Computed values

Ba₃Al₃Ge₂SbO₁₄ (space group P321) | SevenNet-l3i5+D3(BJ) (machine-learned potential) | lowest zone-centre optic mode frequency (negative when imaginary): 87.35 cm-1